First-principles data

## PbGe [P63mc]
rev-vdW-DF2 results
remark: without LO-TO splitting
highest zone-center phonon frequency: 173 cm⁻¹

## CoMnLi2P2 [P-4m2], +0.5% biaxial strain in the (001) plane
MACE-MPA-0 (machine-learned potential) results
remark: without LO-TO splitting
highest zone-center phonon frequency: 359 cm⁻¹